First-principles data

Q: What does ωB97M-V//ωB97X-D3(BJ) give for the metathesis reaction Si(CH3)3(OCH3) + Al(CH3)3 → Si(CH3)4 + Al(CH3O)(CH3)2 in the gas phase (remark: not checked against measurements)?
A: The ΔH‡(298 K) relative to separated reactants on the singlet surface is 44.7 kJ mol⁻¹.

Q: What does r2SCAN give for an O atom (bonded to 1 In and 2 Ga; 3.97 Å from the defect) at interstitial H (charge -1; as H on metal; nearest metals Ga at 1.6 Å, In at 2.5 Å, Ga at 2.7 Å, Ga at 2.8 Å and In at 3.5 Å) in amorphous indium gallium oxide with an atomic In:Ga ratio of 1:2 (remark: such values missed their lab check; a learned potential made the glass; usually not the lowest form at this charge; includes a lasting rearrangement of the glass)?
A: The ¹⁷O quadrupolar coupling constant C_Q is 3.00 MHz and the quadrupolar asymmetry is 0.70.

Q: What does LAK on r2SCAN geometries give for an O atom (bonded to 2 In and 2 Ga at 1.87 to 2.47 Å) in amorphous In-Ga-Zn oxide (In:Ga:Zn = 2:3:1) (defect-free, quenched sample 8) (remark: such values missed their lab check; a learned potential made the glass)?
A: The ¹⁷O quadrupolar coupling constant C_Q is -3.66 MHz.

Q: What does PBEsol on HSE06 geometries give for substitutional osmium on the titanium site (Os_Ti) in rutile TiO2 (charge -1, spin 1/2, about C2h symmetry, nucleus: Ti with 6 O at 1.93 to 2.03 Å, 3.58 Å from the atom with the most spin, mean of 4 alike) (remark: not checked against measurements)?
A: The ⁴⁷Ti quadrupolar coupling constant is -17.1 MHz.

Q: What does r2SCAN on HSE06 geometries give for Ga on Al's site next to Mg on Al's site in α-Al2O3 in R-3c (charge 0, spin 1/2, about C1 symmetry, nucleus: O with 3 Al at 1.87 to 2.01 Å and 1 Ga at 1.89 Å, 2.85 Å from the atom with the most spin) (remark: in a test radical the isotropic part was over 25% off the all-electron value)?
A: The ¹⁷O A_iso is -1.26 MHz and the anisotropic ¹⁷O hyperfine coupling constant b (A∥ = a + 2b) is -4.95 MHz.

Q: What does r2SCAN+rVV10 give for the 8-formula-unit SrHfO3 perovskite supercell with 1 In substituted for Hf and 1 F for O (stress-free P1 structure, lowest-energy arrangement identified) (remark: not checked against measurements)?
A: The max. O displacement from ideal site is 0.56 angstrom and the max. F displacement from ideal site is 0.53 angstrom.

Task: estimate the r2SCAN+rVV10 on rescaled r2SCAN geometries result for interstitial Br in Al in Fm-3m (most stable site, Br next to 4 Al, Br taken from HBr with release of H2) (remark: not checked against measurements; the small cell strains the interstitial, raising its energy).
Answer: solution energy without ZPE correction 5.24 eV and energy of dissolution (r2SCAN ZPVE included) 5.25 eV

Task: estimate the r2SCAN+rVV10 result for the etch step (*Si)3Si• + C2F6(g) → (*Si)3SiF + CF3(CF2)(g) (the dangling bond taking F from C2F6) on (111) surface of silicon with every outermost atom terminated by a single hydrogen atom (1.15 nm² supercell) (remark: its k-points omit Γ, so the gap may be too wide).
Answer: position of the slab's lowest empty electronic level after the step and loss of any gaseous product (vacuum level set to zero) -3.83 eV

Task: estimate the r2SCAN on HSE06 geometries result for the lithium–sodium complex (Li_Mg–Na_Mg) in rock-salt MgO (charge 0, spin 1, about C2v symmetry, nucleus: Mg with 6 O at 2.02 to 2.14 Å, 2.14 Å from the atom with the most spin, mean of 2 alike) (remark: HSE06, which gave the structure, may spread the hole too far).
Answer: magnesium-25 quadrupole coupling constant eQV_zz/h 1.85 MHz and net spin within the atom's Voronoi cell 0.002 electrons

Task: estimate the transition-state theory on r2SCAN+rVV10 result for the reaction Si-O + CH3OH → Si-OCH3 + H-O of one molecule with one Si-O bond in H-free amorphous silicon oxycarbide with 9 at.% C (Si42C10O64 model) (representative scissile bond of 1.66 Å, attacked Si center bearing 3 O and 1 C, departing O 2-fold coordinated by Si with a bond angle of 129°) (remark: not checked against measurements; the glass is a bond-switching model; may be several orders of magnitude too high; no tunnelling or back reaction).
Answer: log10 of the rate constant in s⁻¹ from the pre-reaction complex at 25 °C -27.3 and decadic logarithm of the rate in s⁻¹, normalised per bond, with the dissolved molecules in equilibrium with 1 bar of gas at 25 °C -27.3

Task: estimate the HSE06 result for chlorine interstitial (Cl_i) in amorphous In-Zn oxide with In:Zn = 1:3 (at a site where it rests at charge -1 as a chloride ion, with Cl bonded to Zn at 2.36 Å, Zn at 2.67 Å, Zn at 2.71 Å, Zn at 2.77 Å, Fermi level at the conduction band minimum, against ½Cl2) (remark: a learned potential made the glass; not checked against measurements; one site in one model; a lower form exists; includes a lasting rearrangement of the glass).
Answer: E^f (q = -1) -0.12 eV

Q: What does RPBE//rev-vdW-DF2 give for the reaction Rh(acac)(cod)(g) → Rh(s) + 11/2 C2H2(g) + 2 CO(g) + 4 H2(g) (acac: acetylacetonate, cod: 1,5-cyclooctadiene) (remark: this method missed its lab check, putting depositions too far uphill)?
A: The reaction energy (electronic) is 14.72 eV, the reaction Gibbs energy at 200 °C with all gaseous species at partial pressures of 1 bar is 5.41 eV, the reaction Gibbs energy at 300 °C with all gaseous species at partial pressures of 1 bar is 3.78 eV and the reaction Gibbs energy at 400 °C with all gaseous species at partial pressures of 1 bar is 2.15 eV.

Task: estimate the LAK on r2SCAN geometries result for a Zn atom (bonded to 4 O; 3.45 Å from the defect) at an O vacancy holding one H (charge +1; as H on metal; the missing O was bonded to 3 In and 2 Zn; nearest metals Zn at 1.9 Å, In at 2.1 Å, In at 2.5 Å, In at 2.7 Å and Zn at 2.7 Å) in amorphous indium zinc oxide with an atomic In:Zn ratio of 1:2 (remark: such values missed their lab check; a learned potential made the glass).
Answer: QCC C_Q for Zn-67 23.3 MHz

Q: What does PBEsol with a finer k-mesh on r2SCAN+rVV10 geometries give for a wurtzite Al0.86Sc0.14N(0001) film sandwiched between two Ni(111) electrodes under short-circuit boundary conditions (8 cation monolayers, chemically ordered with zigzag rows of the minor cation, single-domain state, abrupt contacts to fcc Ni strained onto the film) (remark: the same calculation in r2SCAN+rVV10 missed its lab check; includes any change in the interface's bonding)?
A: The electron barrier change ΔΦn upon polarization switching (away from the electrode minus toward it) is -0.25 eV.

Task: estimate the HSE06 on r2SCAN geometries result for an O atom (bonded to 3 Ga; 3.52 Å from the defect) at interstitial H (charge -1; as a hydroxyl; nearest metals Zn at 2.6 Å, Ga at 2.6 Å, Zn at 2.7 Å, Zn at 2.8 Å and Ga at 2.9 Å) in amorphous Ga-Zn oxide (Ga:Zn = 1:1) (remark: such values missed their lab check; a learned potential made the glass; metals trap two of the electrons).
Answer: ¹⁷O quadrupolar coupling constant C_Q 4.92 MHz

Task: estimate the HSE06 result for substitutional calcium on the aluminum site (Ca_Al) in luzonite-type Ga3AlAs4 (ordered alloy, chemical potentials referenced to the elemental phases) (remark: not checked against measurements).
Answer: energy of defect formation with the Fermi level at the gap centre 0.89 eV, lowest-formation-energy charge state at midgap -1 e and defect formation energy of the -1 charge state for EF at the valence band edge 1.73 eV

Task: estimate the ωB97M-V//r2SCAN+rVV10 result for the reaction Zr* + 4 F* + 4 Hacac(g) → Zr vacancy + Zr(acac)4(g) + 4 HF(g) at a top Zr atom (originally bonded to 6 F; already out on the surface, 6.4 Å from its lattice site) on fluorinated (-111)-oriented slab of monoclinic ZrO2 with 18.0 × 10¹⁴ fluorine atoms per cm² (after surface restructuring, in a cell of 1.33 nm²) (remark: r2SCAN+rVV10 missed its lab check on which materials etch; the surface has many rebuilt forms, and lower ones may exist; the surface is metastable, as it has a lower form).
Answer: overall reaction energy per atom removed 2.27 eV

Q: What does optB88-vdW//rev-vdW-DF2 give for the CF3CHO adsorbate on Ir(100) (remark: the same calculation in rev-vdW-DF2 missed its lab check on binding energies)?
A: The harmonic ΔG_ads at 200 °C, 10 Pa is -0.01 eV, the harmonic ΔG_ads at 300 °C, 10 Pa is 0.28 eV and the harmonic ΔG_ads at 400 °C, 10 Pa is 0.57 eV.

Task: estimate the HSE06 on r2SCAN+rVV10 geometries result for zinc blende AlN with Be on 8.33% of the cation sites and Ti on 8.33% of the cation sites (stress-free, one quasi-random Al40Be4Ti4N48 cell) (remark: this method missed its lab check).
Answer: computed VBM–CBM gap (counting any defect levels) 3.43 eV

Q: What does PBEsol give for (0001) cleavage with La replacing Co atoms at the fracture plane in hexagonal Co in P63/mmc (La coverage 4.78 atoms nm⁻² or 1 per 4 primitive 1×1 cells, no net cell charge, cleavage through a 1.98 Å interlayer gap)?
A: The rigid decohesion energy at an opening of 2.2 Å is 3.407 J m⁻² and the energy per unit area to pull the two halves far apart without relaxation is 3.759 J m⁻².

Q: What does r2SCAN+rVV10 give for the reaction O-H* + Si(OMe)4 + NH3 → O-Si(OMe)3* + MeOH + NH3 (first ligand exchange) on α-cristobalite SiO2(101) at a hydroxyl coverage of 4.9 nm⁻² (one OH per silanol Si) (1.63 nm² surface cell)?
A: The ZPE contribution to Ea (from the adsorbed state) is -0.03 eV, the zero-point energy of the transition state relative to that of the isolated reactants is 0.07 eV, the zero-point correction to the co-adsorption energy of both molecules before reaction is 0.10 eV and the zero-point contribution to the reaction energy, with reactants and products each at infinite separation is -0.03 eV.

Q: What does r2SCAN molecular dynamics give for the recoil ejection of TiF from the surface of F-modified TiN(100) (N → 3 F, 1.4 per nm²), initially bare (TiF given 8.397 eV along the outward surface normal as one unit, bound to the surface by 4 Ti-N and 1 Ti-F bonds, Ti 1.79 Å beneath the top atom, 0.71 nm² cell, T = 0 K, one MD run)?
A: The potential energy gained by the system at time 120.68 fs is 6.57 eV and the potential energy gained by the system at time 151.56 fs is 6.81 eV.

Task: estimate the r2SCAN with semicore states result for an O atom (bonded to 1 In and 3 Zn at 1.87 to 2.16 Å) in amorphous mixed oxide of indium, gallium and zinc in the atomic proportions 1:1:2 (pristine, quenched model 7) (remark: such values missed their lab check; a learned potential made the glass).
Answer: ¹⁷O quadrupolar coupling constant C_Q 2.07 MHz

Task: estimate the one-shot HSE06 on r2SCAN+rVV10 orbitals and geometries result for a free-standing La2O3 (0001) thin film of 6 cation layers (hexagonal, P-3m1) (indexed on a 3.9 × 3.9 × 6.1 Å cell, 2×2 cell, bare, doped with 1 Si for La and 1 N for O per 53 Å² cell, dopants in the middle layers) (remark: not checked against measurements; the k-mesh can miss a band edge).
Answer: surface ionization potential on the side where the vacuum level lies higher 5.85 eV, ionization potential (IP) at the face with the lower vacuum level 5.54 eV, depth of the conduction band minimum below the higher of the two surface vacuum levels 1.26 eV, electron affinity of the surface with the lower vacuum level 0.95 eV and computed VBM–CBM gap (counting any surface states) 4.59 eV